Crystal; System; Functional; Remark; Result
amorphous BN with sp² bonding; reaction B-N + NH3 → B-NH2 + H-N of one molecule with one B-N bond, for one representative 1.46 Å B–N bond, attacked B coordinated by 3 N, leaving N by 3 B, at 106° and 128° to the breaking bond; r²SCAN+rVV10; "the glass is a bond-switching model; the highest of 2 saddles"; theoretical Γ-point band gap of the cell at the transition state 2.45 eV
BPSG with an atomic ratio B:P:Si = 3:2:14 (modeled as Si28B6P4O75); reaction B-O + H2 → B-H + H-O of one molecule with one B-O bond, one site chosen for a low-lying TS, bond length 1.37 Å, attacked B neighbors: 3 O, leaving O neighbors: 1 B + 1 Si, B–O–Si angle: 129°; PBE0-D3(BJ) on r²SCAN+rVV10 geometries; "the glass is a bond-switching model; the highest of 2 saddles"; theoretical Γ-point band gap of the cell at the transition state 7.68 eV
non-crystalline SiO2 with 1 mol of OH per 6 mol of Si (simulation cell Si36O75H6); reaction Si-O + H2O → Si-OH + H-O of one molecule with one Si-O bond, scission of a representative 1.62 Å bond, with 4 O around the attacked silicon and 2 Si subtending 131° at the leaving oxygen; PBE0-D3(BJ) on r²SCAN+rVV10 geometries; the glass is a bond-switching model; "theoretical band gap Eg at Γ of the pristine host (no molecule present) 8.18 eV; theoretical Γ–Γ gap of the periodic cell at the reactant-complex geometry 7.32 eV; theoretical Γ-point band gap of the cell at the transition state 7.97 eV; theoretical HOMO–LUMO gap of the product cell at Γ 8.03 eV"
glassy Ta2O5; reaction Ta-O + HF → Ta-F + H-O of one molecule with one Ta-O bond, a single 1.89 Å bond, picked for its low product energy, between the attacked Ta (bound to 6 O) and the leaving O (bound to 2 Ta, bond angle 151°); PBE0-D3(BJ) on r²SCAN+rVV10 geometries; a learned potential made the glass; theoretical band gap Eg at Γ of the pristine host (no molecule present) 5.48 eV
glassy AlN; reaction Al-N + H2 → Al-H + H-N of one molecule with one Al-N bond, one reaction site selected for a low transition state, bond length 2.09 Å, 4 N on the attacked Al, 4 Al on the leaving N, angles to that bond at N of 107°, 107° and 130°; r²SCAN+rVV10; "a learned potential made the glass; the molecule falls apart with no barrier"; theoretical HOMO–LUMO gap of the product cell at Γ 3.10 eV
H-containing amorphous SiOCN (11 at.% H, simulated as Si40O40N18C10H14); reaction Si-O + H2O → Si-OH + H-O of one molecule with one Si-O bond, Si–O scission at a site chosen as representative, 1.63 Å bond, target Si bound to 2 O, 1 N and 1 C, leaving-group O shared by 2 Si with a bridging angle of 126°; r²SCAN+rVV10; "the glass is a bond-switching model; the attacked bond doesn't fully break"; "theoretical Γ-point band gap of the cell at the transition state 4.63 eV; theoretical HOMO–LUMO gap of the product cell at Γ 4.47 eV"
low-k organosilicate glass (SiCOH) with a 2:3 CH3:Si ratio (Si27C18O45H54 supercell); reaction Si-O + HCl → Si-Cl + H-O of one molecule with one Si-O bond, scission of a representative 1.62 Å bond, with 4 O around the attacked silicon and 2 Si subtending 145° at the leaving oxygen; PBE0-D3(BJ) on r²SCAN+rVV10 geometries; the glass is a bond-switching model; "theoretical band gap Eg at Γ of the pristine host (no molecule present) 7.88 eV; theoretical Γ–Γ gap of the periodic cell at the reactant-complex geometry 7.77 eV; theoretical Γ-point band gap of the cell at the transition state 7.50 eV; theoretical HOMO–LUMO gap of the product cell at Γ 7.91 eV"
glassy Zn2SiO4; reaction Zn-O + H2O → Zn-OH + H-O of one molecule with one Zn-O bond, at one 2.09 Å bond picked for a low product, with the attacked Zn bonded to 4 O, and the leaving O to 1 Si and 2 Zn at angles of 97° and 137° to the bond; PBE0-D3(BJ) on r²SCAN+rVV10 geometries; a learned potential made the glass; "theoretical band gap Eg at Γ of the pristine host (no molecule present) 4.85 eV; theoretical Γ–Γ gap of the periodic cell at the reactant-complex geometry 4.88 eV; theoretical HOMO–LUMO gap of the product cell at Γ 4.88 eV"
PSG with a 1:8 P:Si atomic ratio (modeled as Si32P4O74); reaction Si-O + NH3 → Si-NH2 + H-O of one molecule with one Si-O bond, at one 1.65 Å bond selected for a low transition-state energy, attacked Si coordinated by 4 O, leaving O by 1 P and 1 Si, Si–O–P angle 153°; PBE0-D3(BJ) on r²SCAN+rVV10 geometries; the glass is a bond-switching model; "theoretical band gap Eg at Γ of the pristine host (no molecule present) 7.85 eV; theoretical Γ–Γ gap of the periodic cell at the reactant-complex geometry 7.76 eV; theoretical HOMO–LUMO gap of the product cell at Γ 6.43 eV"
a-SiCN:H (39 at.% H, Si36N22C28H54); reaction Si-N + CH3OH → Si-OCH3 + H-N of one molecule with one Si-N bond, at one representative 1.76 Å Si–N bond, attacked Si coordinated by 4 N, leaving N by 1 H and 2 Si at 112° and 113° to that bond; PBE0-D3(BJ) on r²SCAN+rVV10 geometries; "the glass is a bond-switching model; the highest of 2 saddles"; theoretical Γ-point band gap of the cell at the transition state 5.53 eV
glassy MgAl2O4; reaction Mg-O + H2O → Mg-OH + H-O of one molecule with one Mg-O bond, attack at Mg in 5-fold O coordination, breaking a typical 2.05 Å bond to O, which has 3 Al and 1 Mg nearest neighbors and bond angles of 96°, 111° and 114° with that bond; PBE0-D3(BJ) on r²SCAN+rVV10 geometries; "a learned potential made the glass; the attacked bond doesn't fully break"; "theoretical Γ-point band gap of the cell at the transition state 6.17 eV; theoretical HOMO–LUMO gap of the product cell at Γ 6.14 eV"
hydrogenated amorphous silicon carbide (SiC:H) with 42% H (modelled as Si40C44H60); reaction Si-C + HF → Si-F + H-C of one molecule with one Si-C bond, at one 1.91 Å bond picked for a low product, with the attacked Si bonded to 1 H and 3 C, and the leaving C to 1 H and 3 Si at angles of 101°, 103° and 131° to the bond; PBE0-D3(BJ) on r²SCAN+rVV10 geometries; the glass is a bond-switching model; "theoretical band gap Eg at Γ of the pristine host (no molecule present) 4.47 eV; theoretical Γ–Γ gap of the periodic cell at the reactant-complex geometry 4.48 eV; theoretical Γ-point band gap of the cell at the transition state 4.45 eV; theoretical HOMO–LUMO gap of the product cell at Γ 4.46 eV"
amorphous InGaZnO4; reaction Zn-O + HF → Zn-F + H-O of one molecule with one Zn-O bond, at one 1.99 Å bond picked as typical, with the attacked Zn bonded to 4 O, and the leaving O to 3 Zn and 1 In at angles of 107°, 108° and 126° to the bond; PBE0-D3(BJ) on r²SCAN+rVV10 geometries; "a learned potential made the glass; the molecule falls apart with no barrier"; theoretical HOMO–LUMO gap of the product cell at Γ 3.30 eV
amorphous SiO_x network with stoichiometry x = 1.5 (represented by Si44O66); reaction Si-O + H2O → Si-OH + H-O of one molecule with one Si-O bond, scission of a representative 1.6 Å bond, with 4 O around the attacked silicon and 2 Si subtending 156° at the leaving oxygen; r²SCAN+rVV10; "the glass is a bond-switching model; the attacked bond doesn't fully break"; theoretical HOMO–LUMO gap of the product cell at Γ 3.04 eV
glassy MgSiO3; reaction Mg-O + H2O → Mg-OH + H-O of one molecule with one Mg-O bond, at one 1.97 Å bond picked for a low transition state and for a low product, with the attacked Mg bonded to 4 O, and the leaving O to 1 Si and 2 Mg at angles of 91° and 141° to the bond; PBE0-D3(BJ) on r²SCAN+rVV10 geometries; a learned potential made the glass; "theoretical band gap Eg at Γ of the pristine host (no molecule present) 6.43 eV; theoretical Γ–Γ gap of the periodic cell at the reactant-complex geometry 6.63 eV"
glassy Hf2Si2O5N2; reaction Si-O + HF → Si-F + H-O of one molecule with one Si-O bond, one typical site, d(Si–O) = 1.68 Å, attacked Si bound to 2 O + 2 N, leaving O to 1 Si + 2 Hf, ∠(attacked–leaving–neighbor) = 92°, 127°; PBE0-D3(BJ) on r²SCAN+rVV10 geometries; "a learned potential made the glass; the attacked bond doesn't fully break"; theoretical HOMO–LUMO gap of the product cell at Γ 5.06 eV
glassy Al2O3; reaction Al-O + H2S → Al-SH + H-O of one molecule with one Al-O bond, single reaction site picked for a low TS: breaking bond 1.77 Å, first shell of attacked Al 4 O, first shell of leaving O 3 Al, angles to the bond at leaving atom 91° and 138°; PBE0-D3(BJ) on r²SCAN+rVV10 geometries; "a learned potential made the glass; the attacked bond doesn't fully break"; "theoretical Γ-point band gap of the cell at the transition state 6.16 eV; theoretical HOMO–LUMO gap of the product cell at Γ 5.82 eV"
amorphous Si44N62H26 (a model of SiN:H at 20 at.% H concentration); reaction Si-N + H2S → Si-SH + H-N of one molecule with one Si-N bond, for one representative 1.75 Å Si–N bond, attacked Si coordinated by 4 N, leaving N by 3 Si, at 112° and 124° to the breaking bond; PBE0-D3(BJ) on r²SCAN+rVV10 geometries; "the glass is a bond-switching model; the attacked bond doesn't fully break"; "theoretical Γ-point band gap of the cell at the transition state 4.78 eV; theoretical HOMO–LUMO gap of the product cell at Γ 4.48 eV"
a-Si:H with 10 at.% H (H12Si108 model); reaction Si-Si + NH3 → Si-NH2 + H-Si of one molecule with one Si-Si bond, representative site, bond length 2.37 Å, first shell of attacked Si: 4 Si, first shell of leaving Si: 4 Si at 90°, 96°, 116° to the bond; r²SCAN+rVV10; "a learned potential made the glass; the highest of 2 saddles"; theoretical Γ-point band gap of the cell at the transition state 0.67 eV
amorphous LaAlO3; reaction La-O + H2O → La-OH + H-O of one molecule with one La-O bond, at one 2.5 Å bond picked as typical, with the attacked La bonded to 8 O, and the leaving O to 1 Al and 3 La at angles of 92°, 98° and 104° to the bond; PBE0-D3(BJ) on r²SCAN+rVV10 geometries; "a learned potential made the glass; the attacked bond doesn't fully break"; theoretical HOMO–LUMO gap of the product cell at Γ 6.02 eV
H-containing amorphous SiBCN (8 at.% H, simulated as Si28B24N54C8H10); reaction B-N + H2O → B-OH + H-N of one molecule with one B-N bond, single site chosen for low TS energy: bond length 1.46 Å, attacked B bound to 2 N and 1 C, leaving N bound to 1 B and 2 Si at 109° and 114° to the reacting bond; r²SCAN+rVV10; "the glass is a bond-switching model; this glass's gap and easiest reactions may be those of defects"; "theoretical band gap Eg at Γ of the pristine host (no molecule present) 2.67 eV; theoretical Γ–Γ gap of the periodic cell at the reactant-complex geometry 2.69 eV"
glassy TiO2; reaction Ti-O + H2 → Ti-H + H-O of one molecule with one Ti-O bond, for one representative 1.92 Å Ti–O bond, attacked Ti coordinated by 6 O, leaving O by 3 Ti, at 102° and 160° to the breaking bond; r²SCAN+rVV10; a learned potential made the glass; "theoretical band gap Eg at Γ of the pristine host (no molecule present) 3.00 eV; theoretical Γ–Γ gap of the periodic cell at the reactant-complex geometry 2.98 eV"
glassy Y2Si2O7; reaction Y-O + H2O → Y-OH + H-O of one molecule with one Y-O bond, at one representative 2.31 Å Y–O bond, attacked Y coordinated by 7 O, leaving O by 1 Si and 2 Y at 87° and 127° to that bond; PBE0-D3(BJ) on r²SCAN+rVV10 geometries; a learned potential made the glass; "theoretical band gap Eg at Γ of the pristine host (no molecule present) 6.63 eV; theoretical Γ–Γ gap of the periodic cell at the reactant-complex geometry 6.70 eV"
glassy Si2N2O; reaction Si-O + HBr → Si-Br + H-O of one molecule with one Si-O bond, single site chosen for a low-energy TS and product: bond length 1.63 Å, Si under attack bound to 3 O and 1 N, departing O bound to 2 Si with a bond angle of 120°; PBE0-D3(BJ) on r²SCAN+rVV10 geometries; a learned potential made the glass; "theoretical band gap Eg at Γ of the pristine host (no molecule present) 5.91 eV; theoretical Γ–Γ gap of the periodic cell at the reactant-complex geometry 5.89 eV"
OSG network (SiCOH) of composition Si32C16O48H32 whose bridging units are 25% CH2; reaction Si-O + H2O → Si-OH + H-O of one molecule with one Si-O bond, site selected as typical, Si–O distance 1.64 Å, first shell of 2 O and 2 C for the attacked Si and 2 Si for the leaving O, Si–O–Si = 131°; PBE0-D3(BJ) on r²SCAN+rVV10 geometries; "the glass is a bond-switching model; the highest of 2 saddles"; theoretical Γ-point band gap of the cell at the transition state 6.89 eV
glassy Al2SiO5; reaction Si-O + H2O → Si-OH + H-O of one molecule with one Si-O bond, one site chosen for a low-lying TS, bond length 1.57 Å, attacked Si neighbors: 4 O, leaving O neighbors: 1 Si + 1 Al, Si–O–Al angle: 147°; PBE0-D3(BJ) on r²SCAN+rVV10 geometries; "a learned potential made the glass; the attacked bond doesn't fully break"; "theoretical Γ-point band gap of the cell at the transition state 6.07 eV; theoretical HOMO–LUMO gap of the product cell at Γ 6.19 eV"
glassy In2O3; reaction In-O + HF → In-F + H-O of one molecule with one In-O bond, for cleavage of one 2.05 Å bond chosen for its low final-state energy, with attack on In bound to 5 O and the leaving O bridging 3 In at 100° and 141° to the cleaved bond; r²SCAN+rVV10; "a learned potential made the glass; the molecule falls apart with no barrier; the attacked bond doesn't fully break"; theoretical HOMO–LUMO gap of the product cell at Γ 1.03 eV
glassy HfO2; reaction Hf-O + HBr → Hf-Br + H-O of one molecule with one Hf-O bond, one reaction site selected for a low transition state, bond length 2.17 Å, 7 O on the attacked Hf, 4 Hf on the leaving O, angles to that bond at O of 101°, 106° and 130°; PBE0-D3(BJ) on r²SCAN+rVV10 geometries; "a learned potential made the glass; the molecule splits at another bond first; the attacked bond doesn't fully break"; theoretical HOMO–LUMO gap of the product cell at Γ 5.11 eV
glassy ZrSiO4; reaction Si-O + H2O → Si-OH + H-O of one molecule with one Si-O bond, single representative site, bond length 1.58 Å, bond angle 140° at the leaving O, nearest neighbors 4 O for the attacked Si and 1 Si and 1 Zr for the leaving O; r²SCAN+rVV10; "a learned potential made the glass; the attacked bond doesn't fully break"; "theoretical Γ-point band gap of the cell at the transition state 4.07 eV; theoretical HOMO–LUMO gap of the product cell at Γ 4.27 eV"
glassy Si3N4; reaction Si-N + H2S → Si-SH + H-N of one molecule with one Si-N bond, single reaction site picked for a low TS: breaking bond 1.82 Å, first shell of attacked Si 4 N, first shell of leaving N 3 Si, angles to the bond at leaving atom 90° and 134°; r²SCAN+rVV10; a learned potential made the glass; "theoretical band gap Eg at Γ of the pristine host (no molecule present) 3.42 eV; theoretical HOMO–LUMO gap of the product cell at Γ 3.50 eV"
glassy SnO2; reaction Sn-O + HF → Sn-F + H-O of one molecule with one Sn-O bond, a single 1.97 Å bond, picked for its low product energy, between the attacked Sn (bound to 5 O) and the leaving O (bound to 2 Sn, bond angle 142°); PBE0-D3(BJ) on r²SCAN+rVV10 geometries; a learned potential made the glass; theoretical band gap Eg at Γ of the pristine host (no molecule present) 3.08 eV
amorphous silicon oxycarbide with 9% C and no H (modelled as Si42C10O64); reaction Si-O + NH3 → Si-NH2 + H-O of one molecule with one Si-O bond, at one 1.66 Å bond picked as typical, with the attacked Si bonded to 3 O and 1 C, and the leaving O to 2 Si at an angle of 129° to the bond; r²SCAN+rVV10; the glass is a bond-switching model; "theoretical band gap Eg at Γ of the pristine host (no molecule present) 5.45 eV; theoretical Γ–Γ gap of the periodic cell at the reactant-complex geometry 5.38 eV; theoretical Γ-point band gap of the cell at the transition state 5.26 eV; theoretical HOMO–LUMO gap of the product cell at Γ 5.14 eV"